- a free-standing (111) film of 6 cation layers cut from polar orthorhombic (Pca21) Hf0.5Zr0.5O2, polar axis c, Hf and Zr in alternate planes, with 1 × (OH⁻ added on the positive face and H⁺ added on the negative face), doped with 2 Y for Hf and 1 O vacancy per 45 Å² cell, dopants in the outermost cation layer at the polarization's negative face: PBEsol on r2SCAN+rVV10 geometries (remark: the same calculation in r2SCAN+rVV10 missed its lab check; includes a lasting rearrangement of the host; the doped film is only metastable with the dopants in the middle) segregation energy from the film's middle (negative if favorable) -0.730 eV per Y